cubic CaLaCuGe (#216) was studied in DFT (r2SCAN), where its DOS(EF) equals 0.26 per eV per atom.
tetragonal Hf2Ti4In2N (#139) was studied in DFT (r2SCAN), where its DOS(EF) equals 0.74 per eV per atom.
Within DFT (r2SCAN), tetragonal HfMo2 (#139) is found to have a DOS(EF) of 0.62 per eV per atom.
orthorhombic SrYAl6 (#25) was studied in DFT (r2SCAN), where its DOS(EF) equals 0.41 per eV per atom.